Crystal, Space group, System, Method, Remark, Result, experimental value
wurtzite CdS, P6_3mc, -, TPSS, -, calculated Eg 1.4 eV, band gap = 2.4 eV (295 K)
tetragonal Ce3ZrO8 (cerium zirconium oxide), P4/mmm, initial space group P-4m2, SevenNet-0+D3(BJ) (machine-learned potential), -, ΔE relative to P4/mmm 0.00 meV/atom, -
rhombohedral AlGaO3 (aluminum gallium oxide), R3c, +1% axial strain in the [0001] direction, GGA-PBEsol, doubtful, average transverse strain -0.204 %, -
monoclinic In3AgSn intermetallic, Cm, -, GGA-PBEsol, -, formation energy from the elements 0.0 eV/atom, -